Calculated properties

When gaseous C5F12 (name: perfluoropentane) is calculated with binary-encounter-Bethe (BEB) theory on Hartree-Fock orbitals with an ωB97M-V threshold (remark: its ionization threshold is unsure), the total electron ionization (EI) cross-section maximum is 16.9 Å².

We ran DFT (r2SCAN) on TaN [P-6m2] (WC-type structure, in shear on (10-10) along [-12-10], other stresses relaxed) and found that its change in volume when sheared to 21% strain is 1.6 %, its change in volume when sheared to 24.5% strain is 1.9 %, its change in volume when sheared to 28% strain is 2.1 % and its change in volume when sheared to 31.5% strain is 2.1 %.

We ran r2SCAN+rVV10//rev-vdW-DF2 on SiBr3I on tetragonal WSi2(112) with Si termination (remark: the same calculation in rev-vdW-DF2 missed its lab check on binding energies; an adsorbate has partly split) and found that its adsorption Gibbs free energy ΔG_ads(T, p) at T = 200 °C and p = 10 Pa, harmonic approximation is 0.28 eV, its adsorption Gibbs free energy ΔG_ads(T, p) at T = 300 °C and p = 10 Pa, harmonic approximation is 0.53 eV and its adsorption Gibbs free energy ΔG_ads(T, p) at T = 400 °C and p = 10 Pa, harmonic approximation is 0.77 eV.

We ran DFT (r2SCAN) on ideal flat Si-terminated MoSi2(112) surface of the C11b phase, free of adsorbates (as-cut d_12 = 0.67 Å, second layer (Si), 1x1 surface unit cell) (remark: not checked against measurements) and found that its probability of electron reflection into another band is 0.04.

When an O atom (bonded to 4 In; to 4 In and 1 Zn without the defect; 2.67 Å from the defect) at an O vacancy (charge 0; the missing O was bonded to 2 In and 1 Ga; nearest metals Ga at 1.6 Å, In at 1.8 Å, In at 2.4 Å, Ga at 3.3 Å and Zn at 3.4 Å) in a-InGaZnO4 (cooling rate 3 K/ps) is calculated with DFT (r2SCAN) (remark: not checked against measurements; a learned potential made the glass; with the core hole its sign may differ), the initial-state chemical shift of the O 1s binding energy from its mean in the defect-free film is -0.11 eV and the initial-state ΔBE(O 1s) vs. the same atom without the defect is -0.18 eV.

When CHCCCCH adsorbed on Mo(110) is calculated with rev-vdW-DF2 (remark: this method missed its lab check), the formation energy relative to CH4(g) and H2(g) is 4.46 eV.

When the reaction PH3 → PH2* + H* on bare Si(100), with buckled dimers (p(2×2)) (1.18 nm² cell) is calculated with rev-vdW-DF2//r2SCAN+rVV10 (remark: r2SCAN+rVV10 missed its lab check on barriers; a lower path may exist), the transition-state energy relative to the adsorbed state is 0.41 eV and the E_TS relative to the separated reactants is -0.72 eV.

We ran DFT-PBEsol on a zb-AlN supercell with Be substituted at 6.25% of the cation positions and 2.08% of the N positions emptied to compensate (stress-free, Al45Be3N47 SQS supercell, one configuration) (remark: not checked against measurements) and found that its energy relative to the wurtzite phase is 25.8 meV per formula unit.

When tetragonal (P42/nmc) Hf0.5Zr0.5O2 with Ga on 6.25% of the cation sites, Sc on 6.25% of the cation sites and compensating vacancies on 3.12% of the O sites (stress-free, one quasi-random Hf14Zr14Ga2Sc2O62 cell) is calculated with DFT-PBEsol (remark: not checked against measurements), the short lattice constant of the pseudocubic cell is 5.059 Å, the intermediate pseudocubic lattice parameter is 5.073 Å and the longest pseudocubic lattice constant is 5.076 Å.

We ran ωB97X-D3(BJ) on gaseous CoH(CO)2 (name: dicarbonylhydridocobalt) and found that its Co–H distance is 1.586 Å, its shortest centre–ligand Co–C bond distance is 1.880 Å, its longest Co(center)–C(ligand) distance is 1.898 Å, its C–Co–C angle is 103 degrees, its min ∠C-Co-H is 102 degrees and its largest carbon–cobalt–hydrogen bond angle is 154 degrees.

When the V_O+H complex in a-GaZnO with Ga:Zn = 1:2 (charge state -1, H bonded to two Zn atoms (1.59 and 1.65 Å), closest O 2.64 Å away from H) is calculated with DFT (r2SCAN) (remark: a learned potential made the glass; this method's wavenumbers just missed their lab check), the highest harmonic wavenumber of H is 1792 cm⁻¹ and the q_Bader(H) is -0.42 e.

When an O atom (bonded to 1 In and 2 Ga; 2.62 Å from the defect) at interstitial H (charge +1; as a hydroxyl; nearest metals Ga at 2.4 Å, Ga at 2.5 Å, Ga at 2.6 Å, Ga at 2.6 Å and In at 2.7 Å) in amorphous mixed oxide of indium, gallium and zinc in the atomic proportions 1:4:1 is calculated with LAK on r2SCAN geometries (remark: such values missed their lab check; a learned potential made the glass), the ¹⁷O QCC (C_Q) is 4.77 MHz.

We ran r2SCAN on r2SCAN+rVV10 geometries on a surface Si atom (bonded to 3 Co and 2 Si, and to Co of the adsorbate; level with the adsorbate-free surface's top heavy atom) beside reacted Co2(CO)8 (split into 2 × C4CoO4 (on Co and Si)) on bare CoSi2(111), ending in a Si-Co-Si trilayer (coverage 0.91 per nm²) (remark: other products may be lower) and found that its atoms-in-molecules (AIM) charge on Si in the ground state is 0.56 e and its net Bader charge of the core-ionized silicon atom, core-hole charge included is -0.39 e.

We ran r2SCAN on r2SCAN+rVV10 geometries on an N atom (in C6H18HfN3; bonded to 2 C and Hf) of the adsorbed product of the step O-H* + Hf(NMe2)4 → O-Hf(NMe2)3* + HNMe2 on hydroxylated (0001) slab of wurtzite ZnO (bridging OH: 5.6 nm⁻²) (θ = 0.92 nm⁻²) (remark: the slab has an unscreened polarization field; the product may have lower forms) and found that its atoms-in-molecules (AIM) charge on N in the ground state is -1.30 e, its net Bader charge of the core-ionized nitrogen atom, core-hole charge included is -1.21 e and its number of electrons gained by the adsorbate on core-hole formation from Bader analysis, which overestimates the charge transfer is 0.23.

When an O atom (bonded to 1 In and 3 Zn at 1.91 to 2.11 Å) in amorphous mixed oxide of indium, gallium and zinc in the atomic proportions 2:1:2 (no defects, quench #3) is calculated with DFT (r2SCAN) (remark: such values missed their lab check; a learned potential made the glass), the ¹⁷O QCC (C_Q) is -1.27 MHz and the asymmetry parameter of the nuclear quadrupole interaction is 0.82.

When a zb-Al0.67Sc0.33N supercell with Mg substituted at 18.8% of the cation positions and 6.25% of the N positions emptied to compensate (stress-free, Al23Sc16Mg9N45 SQS supercell, one configuration) is calculated with DFT (r2SCAN) (remark: not checked against measurements), the energy relative to the wurtzite phase is 136.4 meV per formula unit.